{"formula": "AlAs", "sg": "No. 216", "case": "stretched along [210], otherwise unconstrained", "xc": "RPBE", "remark": "not checked against measurements", "engineering tensile strain at the peak stress [%]": 26.4}
{"formula": "O2Ti", "sg": "No. 141", "case": "anatase, [001] tension, other stress components zero", "xc": "PBEsol", "remark": "not checked against measurements; in r2SCAN an instability sets in before the peak", "engineering tensile strain at the peak stress [%]": 22.5}
{"formula": "B2Zr", "sg": "No. 191", "case": "AlB2 prototype, [0001] tensile loading, all other stresses zero", "xc": "RPBE", "remark": "not checked against measurements", "engineering tensile strain at the peak stress [%]": 30}
{"formula": "GaSb", "sg": "No. 216", "case": "stretched along [110], otherwise unconstrained", "xc": "RPBE", "remark": "not checked against measurements", "engineering tensile strain at the peak stress [%]": 22.5}
{"formula": "Mo5Si3", "sg": "No. 140", "case": "W5Si3 prototype, [110] tensile loading, all other stresses zero", "xc": "PBEsol", "remark": "not checked against measurements; in r2SCAN an instability sets in before the peak", "engineering tensile strain at the peak stress [%]": 20}
{"formula": "CNb", "sg": "No. 225", "case": "stretched along [100], otherwise unconstrained", "xc": "r2SCAN", "remark": "not checked against measurements; in r2SCAN an instability sets in before the peak", "engineering tensile strain at the peak stress [%]": 15}
{"formula": "V", "sg": "No. 229", "case": "stretched along [100], otherwise unconstrained", "xc": "RPBE", "remark": "not checked against measurements; in r2SCAN an instability sets in before the peak", "engineering tensile strain at the peak stress [%]": 17.5}
{"formula": "BaTiO3", "sg": "P4mm", "case": "tetragonal perovskite structure, in tension along [101], other stresses relaxed", "xc": "r2SCAN", "remark": "not checked against measurements; in r2SCAN the structure is unstable, or nearly so, even before it's strained; the functionals may not fail in the same way; earlier instabilities weren't tested; the crystal gives way abruptly", "engineering tensile strain at the peak stress [%]": 12.5}